We ran AM05 on VFeCoSn (F-43m) and found that its formation energy from the elements is -0.12 eV/atom.
We ran PET-MAD-S 1.6 (machine-learned potential) on orthorhombic InGaB2P4 (Amm2) and found that its formation energy from the elements is -0.13 eV/atom.
When tetragonal Mn4Pd3Fe (P4/mmm) is calculated with DFT-PBEsol, the formation energy from the elements is 0.01 eV/atom.
We ran DFT (LDA) on trigonal Mg2SiO4 (P-3m1) (remark: doubtful: it includes the strain energy of another functional's geometry) and found that its formation energy from the elements is -3.18 eV/atom. Measurements on Mg2SiO4 (Pnma) find a formation enthalpy of -2176.9 kJ/mol, or -3.2232 eV/atom (single crystal, 298.15 K, HF solution calorimetry).
When tetragonal Y4AsS3 (I4/mmm) is calculated with PET-MAD-S 1.6 (machine-learned potential), the formation energy from the elements is -2.20 eV/atom.
When rhombohedral KGeSb (R3m) is calculated with RPA@r2SCAN, the formation energy from the elements is -0.30 eV/atom.
When monoclinic Cd3Sn3BiAs2Sb3 (Cm) is calculated with DFT (r2SCAN), the formation energy from the elements is -0.07 eV/atom.
We ran DFT-PBEsol on tetragonal Au2CdSiTe4 (I-42m) and found that its formation energy from the elements is -0.07 eV/atom.
When tetragonal K2Sr2AsP (P-4m2) is calculated with DFT-PBEsol, the formation energy from the elements is -0.69 eV/atom.
When RuNi3Ge2 (P4mm) is calculated with DFT (LDA), the formation energy from the elements is -0.25 eV/atom.
When rhombohedral Y2Ru3Pt (R-3m) is calculated with SevenNet-0 (machine-learned potential), the formation energy from the elements is -0.53 eV/atom.
We ran BEEF-vdW on tetragonal YHfNb2Ge2 (P4mm) and found that its formation energy from the elements is -0.57 eV/atom.
We ran DFT (r2SCAN) on orthorhombic HfTiSe4 (Pmn21) and found that its formation energy from the elements is -1.24 eV/atom.
We ran vdW-DF3-opt2 on monoclinic BaAgBr3 (C2/m) (remark: doubtful: it includes the strain energy of another functional's geometry) and found that its formation energy from the elements is -1.69 eV/atom.
We ran hybrid DFT (HSE06) on rhombohedral CdHg2Zn2Te5 (R3m) and found that its formation energy from the elements is -0.46 eV/atom.
We ran hybrid DFT (HSE06) on LaPt2Al2B (P4/mmm) (remark: doubtful: it includes the strain energy of another functional's geometry) and found that its formation energy from the elements is -0.80 eV/atom.